First-principles data

When a germanium–magnesium defect pair ($\mathrm{Ge_{Si}}$–$\mathrm{Mg_{Si}}$) in 4H-SiC (at the h site of Si and the k site of Si, spin moment 3 μB in charge state +1 and 2 μB in charge state 0) is calculated with DFT (r2SCAN) (remark: the pair isn't bound at some charges; such energies were too low in their lab check), the classical (Franck-Condon) emission energy for radiative electron capture at charge +1 is 2.38 eV and the vertical photoionization energy for hole emission from charge state +1 is 0.23 eV. We ran DFT (r2SCAN) on a tungsten–vacancy defect pair ($\mathrm{W_{Hf}}$–$\mathrm{V_{O}}$) in monoclinic HfO$_{2}$ (oxygen site having 4 hafnium neighbours, mean distance 2.20 Å, excess of spin-up over spin-down worth 2 μB at charge +2 and 1 μB at charge +1, charge +2 relaxed to a metastable form) (remark: the host also self-traps holes; such energies were too low in their lab check) and found that its vertical photoluminescence energy for hole capture at charge +1 is 1.30 eV and its vertical photoionization energy for hole emission from charge state +2 is 3.30 eV. When a silicon self-interstitial in Si (spin-polarized, total moment 1 μB at charge state +1 and 0 μB at charge state 0, not the lowest-energy structure but a metastable one at charge state 0) is calculated with DFT (r2SCAN) (remark: one charge is never the lowest (negative U); such energies were too low in their lab check), the classical (Franck-Condon) emission energy for radiative electron capture at charge +1 is 0.13 eV, the vertical defect-to-conduction-band transition energy, initial charge 0 is 0.71 eV, the vertical photoluminescence energy for hole capture at charge 0 is 0.06 eV and the vertical photoionization energy for hole emission from charge state +1 is 0.64 eV.